First-principles data

formula	symmetry	functional	result
Al7P4Sb2As	No. 1	GGA-PBEsol	average ε∞ 9.824; direction-averaged n(0) 3.134
ordered GaP0.25As0.25Sb0.5	No. 25	HSE	lattice constant a 4.141 Å; b 8.284 Å; lattice constant c 5.858 Å; mass density 5.192 g/cm³; nearest-neighbor distance averaged over all atoms 2.486 Å; shortest center-to-vertex distance in the As coordination polyhedron 2.492 Å
ZnPbBr2I2	No. 12	DD-PBE0	calculated energy band gap 3.4 eV
Zr2CO	No. 51	GGA-PBEsol	bulk elastic modulus 224 GPa